According to PBEsol, monoclinic K₂Cd₂STeSe in No. 8 (remark: doubtful) has a directional harmonic mean hole mass ⟨1/mh*⟩⁻¹ of 0.472 mₑ. At the LDA level, an orthorhombic SrSiO₃(010) slab in No. 33 (22.5 Å slab) (remark: doubtful: it includes the strain energy of another functional's geometry) shows a surface energy per unit area of 0.7 J/m^2. According to MACE-MPA-0 (machine-learned potential), Na substituting for Pt in half-Heusler TiPtGe in F-43m (1 in 8) has a substitution energy E_sub of 5.4 eV. According to r2SCAN, arsenic at the selenium position (site 8 of 8) in triclinic Pb₅Zn₅Se₈Te₂ in No. 1 (1/16 substitution) has a theoretical largest eigenvalue gap in the neighborhood of the Fermi level of 0.930 eV and a theoretical HOMO-LUMO energy gap ΔEHL of 0.000 eV. At the r2SCAN level, trigonal Mg₂Pd₄In₃ in No. 164 shows a unit-cell edge length a of 4.570 Å, a cell length c of 8.686 Å, a mass density of 8.655 g/cm^3, an average nearest-neighbor distance of 2.739 Å and a minimum distance between any two atoms of 2.720 Å. According to LAK, tetragonal HfTi₅Zr₂O₂ in No. 139 has a density of states within about 0.4 eV of the Fermi energy of 0.748 states/eV per atom. According to SOGGA, neutral interstitial fluorine in triclinic CuSiF₆ in No. 2 (simulation box of 32 atoms) has a net spin magnetization integrated over the cell of 5 μB and a largest local spin magnetic moment μ_spin of 0.943 μB. According to LDA, a tetragonal Pb₃Sn₂SeTe₄(110) slab in No. 139 (9.5 Å slab) has a CBM depth below vacuum of 4.2 eV. According to r2SCAN, tetragonal AcZnAsO in No. 129 has an average volume per atom of 20 A^3/atom. According to MVS, B2 TiCo in No. 221 has a density of states within about 0.4 eV of the Fermi energy of 0.723 states/eV per atom, a spin polarization around the Fermi energy of 63.11 % and a largest local spin magnetic moment μ_spin of 1.395 μB. According to r2SCAN, orthorhombic Ba₂Cu₄AsSb₃ in No. 21 has a density of states within about 0.4 eV of the Fermi energy of 0.332 states/eV per atom. At the r2SCAN+D3(BJ) level, an ultrathin sheet of monoclinic Zr₄S₇Se in No. 8 (number of layers: 3) shows a CBM depth below vacuum of 5.3 eV. According to PBEsol, triclinic SnSi₆C in No. 1 has a theoretical HOMO-LUMO energy gap ΔEHL of 0.000 eV. At the r2SCAN+D3(BJ) level, neutral hydrogen at an interstitial site in orthorhombic In₂SeS in No. 44 (simulation box of 32 atoms) shows a largest displacement of a host atom of 0.330 Å. At the optB88-vdW level, iodine at the selenium position (site 1 of 4) in 4Ha-TaSe₂ (1/24 substitution) shows a density of states within about 0.4 eV of the Fermi energy of 0.648 states/eV per atom. At the MS0 level, a (001) slab of Mg₆Pt₅Ag (film thickness ca. 14 Å, Miller indices {101} referred to the underlying tetragonal lattice) shows a vacuum work function of 4.3 eV. At the r2SCAN level, monoclinic CdMgZn₄O₆ in No. 8 shows a formation energy from the elements of -1.8 eV/atom. At the HSE06 level, a tetragonal BaAg₂GaSn(100) slab in No. 129 (7.1 Å slab) (remark: doubtful) shows a density of states within about 0.2 eV of the Fermi energy of 0.383 states/eV per atom. According to PBEsol, Sb substituting for Ge in GeSi11 in C222 (1 in 4) has a theoretical largest eigenvalue gap in the neighborhood of the Fermi level of 0.408 eV and a theoretical HOMO-LUMO energy gap ΔEHL of 0.000 eV. According to HSE06, an orthorhombic V₄Pd(100) slab in No. 69 (9.2 Å slab) has a density of states within about 0.2 eV of the Fermi energy of 0.770 states/eV per atom. According to r2SCAN+D4, the (100) surface of MgCdS2 in P-4m2 (6.1 Å film) has a valence band maximum below the vacuum level of 6.1 eV. According to AM05, rhodium at the lead position in beta-PbO₂ (1/8 substitution) (remark: doubtful: it includes the strain energy of another functional's geometry) has a substitution energy E_sub of 0.8 eV. According to PBEsol, orthorhombic Ge₃Si in No. 25 (remark: doubtful: the k-points may have missed a band edge, or a crossing of bands) has a theoretical HOMO-LUMO energy gap ΔEHL of 0.047 eV. At the SevenNet-0 (machine-learned potential) level, a neutral iron monovacancy (site 3 of 4) in rhombohedral Y₂Fe₁₇N₃ (44-atom host supercell, chemical potentials taken from the elemental phases) shows an energy of formation of 1.6 eV.